First-principles data

an optimally tuned hybrid (PBE-based, with a spin-orbit correction) gives BiNbO4 [Pnna] a calculated band gap indirectness (E$_{dir}$ − E$_g$) from the optimally tuned hybrid of 0.11 eV.

r²SCAN+rVV10 predicts that 1T-CrS$_2$ has an average volume per atom of 17.2 A^3/atom.

the study of doping limits (r²SCAN+rVV10, against HSE06's band edges) gives MgHg$_3$S$_4$ [P$\bar{4}$3m] an n-type doping limit below the CBM of -0.42 eV and a p-type doping limit above the VBM of 0.36 eV.

DFT-r2SCAN predicts that A15 V$_3$Si [Pm$\bar{3}$n] (remark: the magnetic order is undecided) has a magnetic moment per atom of 0.19 μ_B/atom.

DFT-r2SCAN predicts that a Cl interstitial (Cl$_{i}$) in Ba$_2$Sc$_2$O$_5$ [Pbam] (remark: with one O atom pushed out of its site, may include the filling of a band, with the framework broken) has a single-atom chlorine binding energy in the host of -0.39 eV.

DFT-HSE06 gives Ag$_2$VO$_2$(PO$_4$) [C2/m] a calculated E$_g$ of 3.27 eV.

r²SCAN+rVV10 predicts that a neutral S vacancy in CdIn4Bi4S [R3m] has a change in net magnetic moment per vacancy of 0.00 Bohr magnetons.

RPBE gives a (111)-oriented TiMnBe$_4$ surface [F$\bar{4}$3m] (remark: on the Ti side of (111), nearest to Ti) an E$_a$(N$_2$(g) dissociative adsorption, RPBE) of 0.02 eV.

r²SCAN+rVV10 gives CaHfSb$_2$ [R$\bar{3}$m] a magnetic moment per atom of 0.00 μ_B/atom.

DFT-PBEsol predicts that La4PdCu3 [Pmm2] has a magnetic moment per atom of 0.00 μ_B/atom.

DFT-r2SCAN gives Mg$_2$AsN$_3$ [Cmc2$_1$] a self-trapped hole level depth of 0.90 eV and a self-trapping energy E$_{ST}$ of a hole of 0.106 eV.

r²SCAN+rVV10 gives CuIn2Se4 [Fd-3m] a formation enthalpy of -0.50 eV/atom.

r²SCAN+rVV10 predicts that ThOs$_2$SiC [Cmcm] has a bulk modulus K of 234 GPa.

DFT-r2SCAN gives PbGeS$_2$ [Pmc2$_1$] a clamped-ion permittivity ε$_∞$ computed with the r2SCAN functional of 11.56.

DFT-r2SCAN gives ScNi3As2 [C2/m] a bulk modulus K of 155 GPa.

r²SCAN+rVV10 gives Ag$_3$Sn$_2$Si$_3$P$_6$ [I$\bar{4}$3m] a shear modulus of elasticity of 40 GPa and a Young modulus of 103 GPa.